Calculated properties

At the r2SCAN meta-GGA level, B1 Mg1 O4 Sc1 in Pmc2₁, orthorhombic shows a convex hull distance ΔE_hull of 18 meV per atom, an E_coh of 6.53 eV atom⁻¹ and a density of 3.34 g/cm³. Experiment gives B1 Mg1 O4 Sc1 (warwickite, Pnma) a density of 3.325 g/cm³ (X-ray diffraction).
At the r²SCAN+rVV10 level, La4 P1 Se2 Te1 in P2/m, monoclinic shows a shear modulus of elasticity of 37.7 GPa, an elastic modulus (E) of 96.1 GPa, a ν of 0.27, a density of 6.15 g/cm³, an inverse volume compressibility of 70.7 GPa and a universal anisotropy index A^U of 2.0.
According to r2SCAN meta-GGA, O7 Pb2 Rb2 Si2 in P3̄m1, trigonal has a convex hull distance ΔE_hull of 0.0 meV per atom, an E_coh of 5.13 eV atom⁻¹, a density of 5.59 g/cm³ and a heat of formation with spin-orbit effects included of -2.295 eV atom⁻¹.
At the r2SCAN meta-GGA level, Ag2 Cd1 Ga2 S8 Zn3 in P1, triclinic shows a mean Ag Bader volume of 21.8 Å³, a mean Cd Bader volume of 19.6 Å³, a mean Zn Bader volume of 13.3 Å³, a mean Ga Bader volume of 12.4 Å³ and a mean S Bader volume of 26.5 Å³.
At the r2SCAN meta-GGA level, Ge1 Mn2 Pd5 in Pbam, orthorhombic shows a per-atom electron population of the occupied Ge(4p) states of 2.9 and a mean energy of the filled germanium 4p states measured from the Fermi level of -4.39 eV.
At the r2SCAN meta-GGA level, Al1 Ca1 Pt2 in P6₃/mmc, hexagonal shows a hyperbolic spectral bandwidth Δ(ħω) of 0.00 eV and an average interband dielectric loss factor ε″ over the 800–2500 nm band of 36.
According to r2SCAN meta-GGA, Cu3 Se4 W1 in P4̄3m, cubic has a per-atom electron population of the occupied Cu(3d) states of 9.7, a mean energy of the filled copper 3d states measured from the Fermi level of -3.68 eV, a per-atom electron population of the occupied W(5d) states of 5.0, a mean energy of the filled tungsten 5d states measured from the Fermi level of -4.52 eV, a per-atom electron population of the occupied Se(4p) states of 4.5 and a mean energy of the filled selenium 4p states measured from the Fermi level of -4.90 eV.
According to r2SCAN meta-GGA, Cr1 Ga1 Rh2 in P4/mmm, tetragonal has a g(E_F) of 0.54 per eV per atom.
According to r²SCAN+rVV10, Ba2AgTe in Cmcm has an ω_p of 2.34 eV, a root-mean-square Fermi velocity of 3.30 ×10⁵ m/s, a bulk resistivity × electron mean free path of 34.6 ×10⁻¹⁶ Ω m², an ω_p,min of 0.83 eV, a maximum plasma energy ħω_p of 3.08 eV and a product of bulk resistivity and mean free path (ρ_0λ) along the optimal axis of 21.8 ×10⁻¹⁶ Ω m².
At the r²SCAN+rVV10 shifted to the HSE06 gap level, As1 Br6 Rb3 in P2₁/c, monoclinic shows a n(0) of 1.94, a clamped-ion dielectric permittivity ε(∞) of 3.75, a real refractive index (589 nm) of 2.03, a long-wavelength birefringence of 0.013, a refractive-index anisotropy at 589 nm of 0.015 and a V_d of 13.
At the r2SCAN meta-GGA level, Ca1 F5 Sb1 in Cc, monoclinic shows an n-type DOS effective mass of 1.7 mₑ, a N_c at 300 K of 5.7e+19 cm^-3, an energy offset of the second conduction band from the first of 0.76 eV, a m_h of 5.8 mₑ, a hole density-of-states effective mass of 16 mₑ and a N_V (300 K) of 1.7e+21 cm^-3.
At the r2SCAN meta-GGA level, Cr3 Si1 Ti2 in P6₃/mmc, hexagonal shows an ω_p of 3.75 eV, a root-mean-square Fermi velocity of 2.81 ×10⁵ m/s, a bulk resistivity × electron mean free path of 10.4 ×10⁻¹⁶ Ω m², an ω_p,min of 3.74 eV, a maximum plasma energy ħω_p of 3.76 eV and a product of bulk resistivity and mean free path (ρ_0λ) along the optimal axis of 10.0 ×10⁻¹⁶ Ω m².
At the r2SCAN meta-GGA level, Co2 Ga4 Zr3 in C2/m, monoclinic shows a mean Zr Bader volume of 15.2 Å³, a mean Co Bader volume of 15.0 Å³ and a mean Ga Bader volume of 18.8 Å³.
According to r2SCAN meta-GGA, K4 O8 Sc1 Y3 in R3̄m, rhombohedral has a shortest Sc–O distance of 2.20 angstrom, a shortest Y–O distance of 2.28 angstrom and a shortest K–O distance of 2.75 angstrom.
At the r2SCAN meta-GGA level, Ca8 In2 N4 Si1 in Ibam, orthorhombic shows a pressure coefficient of the band gap dE_g/dP of 26.4 meV/GPa, a calculated bandgap volume deformation potential α_V of -1.25 eV, a calculated direct-gap volume deformation potential a_V of -0.08 eV and an inverse volume compressibility of 47.2 GPa.
According to r²SCAN+rVV10, Br6 Ga1 K2 Y1 in R3, rhombohedral has an n-type DOS effective mass of 2.5 mₑ, a N_c at 300 K of 9.9e+19 cm^-3, an energy offset of the second conduction band from the first of 0.19 eV, a m_h of 1.4 mₑ, a hole density-of-states effective mass of 1.5 mₑ and a N_V (300 K) of 4.5e+19 cm^-3.